Computed values

surface reaction SiCl3F* → SiCl3* + F* on the Si-terminated PtSi(011) surface (axes b < a < c)
functional: rev-vdW-DF2
remark: this method missed its lab check
activation energy from the adsorbed reactant: 0.94 eV
transition-state energy referenced to the vapor-phase reactant: 0.57 eV

the reaction SiH3I* → SiH2I* + H* on Si-terminated CoSi2(111)
functional: r²SCAN+rVV10//rev-vdW-DF2
remark: the same calculation in rev-vdW-DF2 missed its lab check; the saddle is mainly another motion than the bond's breaking
activation energy from the adsorbed reactant: 0.24 eV
transition-state energy referenced to the vapor-phase reactant: -0.15 eV

H-loss step CH3CH2CH* → CH3CH2C* + H* on the ScSi(010) slab (Sc/Si-terminated, bulk cell edges c < a < b)
functional: RPBE//rev-vdW-DF2
remark: the program warned about an electronic state
activation energy from the adsorbed reactant: 0.92 eV

reaction Ru(dmbd)(CO)3* → Ru(CO)3* + dmbd* on Ru(0001) precovered with 7.5 H per nm², 1.59 nm² cell, dmbd: 2,3-dimethylbutadiene
functional: rev-vdW-DF2
remark: this method missed its lab check on clean surfaces' barriers; a ligand is bound by another atom than usual; DFT didn't follow the whole path
activation energy from the adsorbed reactant: 1.35 eV

the reaction cyclo[CCHCHCHCHCH]* → cyclo[CCCHCHCHCH]* + H* on Mo(110)
functional: RPBE//rev-vdW-DF2
activation energy from the adsorbed reactant: 0.90 eV

surface reaction cyclo[C(CH)CCCHCH]* → CHC(C)CHCHC* on a NiSi2(111) surface terminated by Si
functional: RPBE//rev-vdW-DF2
remark: the saddle has no imaginary mode on a rigid slab
activation energy from the adsorbed reactant: 1.81 eV

surface reaction Si3H8(a) → SiH3SiHSiH3(a) + H(a) on the Si termination of TiSi(210) (unit cell axes b < c < a)
functional: RPBE//rev-vdW-DF2
remark: an adsorbate has partly split; it probably has a faster way to split
activation energy from the adsorbed reactant: 0.63 eV

the reaction Ta(NH3)Br2* → Ta(NH3)Br* + Br* on N-terminated ε-TaN(10-11)
functional: r²SCAN+rVV10//rev-vdW-DF2
remark: the same calculation in rev-vdW-DF2 missed its lab check
activation energy from the adsorbed reactant: 0.11 eV

*Ti(NH2)Br4 → *Ti(NH)Br4 + *H on the N/Ti-terminated TiN(100) facet
functional: r²SCAN+rVV10//rev-vdW-DF2
remark: the same calculation in rev-vdW-DF2 missed its lab check
activation energy from the adsorbed reactant: 1.31 eV

reaction Al(C2H5)2(Cp)* → Al(C2H5)2* + (Cp)* on Al/Sc-terminated Al3Sc(111)
functional: rev-vdW-DF2
remark: this method missed its lab check
activation energy from the adsorbed reactant: 0.15 eV
transition-state energy referenced to the vapor-phase reactant: -1.43 eV

reaction Cu(hfac)(vtms)* → Cu(vtms)* + hfac* on Al-terminated θ-CuAl2(001), hfac: hexafluoroacetylacetonate, vtms: vinyltrimethylsilane, SiC5H12
functional: RPBE//rev-vdW-DF2
remark: the barrier may be too low, as DFT didn't follow the whole path; it probably has a faster way to split
activation energy from the adsorbed reactant: 0.09 eV
transition-state energy referenced to the vapor-phase reactant: -1.15 eV

*SiCl2F → *SiClF + *Cl on the Ni/Si-terminated NiSi(111) facet
functional: optB88-vdW//rev-vdW-DF2
remark: the same calculation in rev-vdW-DF2 missed its lab check
activation energy from the adsorbed reactant: 0.27 eV

*CH3CHC → *CH3CC + *H on the Al/Co-terminated CoAl(110) facet
functional: r²SCAN+rVV10//rev-vdW-DF2
remark: the same calculation in rev-vdW-DF2 missed its lab check; the slab's lower magnetic state isn't used
activation energy from the adsorbed reactant: 0.76 eV

CNC(CH3)NC* dissociation into CH3CNC* and CN* on Rh(111)
functional: r²SCAN+rVV10//rev-vdW-DF2
remark: the same calculation in rev-vdW-DF2 missed its lab check; the slab's lower magnetic state isn't used
activation energy from the adsorbed reactant: 1.88 eV

CCO* dissociation into CO* and C* on Ni(111)
functional: rev-vdW-DF2
remark: this method missed its lab check
activation energy from the adsorbed reactant: 0.92 eV

Ta(CH3)Cl(a) → TaCl(a) + CH3(a) at the Al-terminated Al3Ta(110) surface
functional: optB88-vdW//rev-vdW-DF2
remark: the same calculation in rev-vdW-DF2 missed its lab check; the saddle has no imaginary mode on a rigid slab
activation energy from the adsorbed reactant: 0.75 eV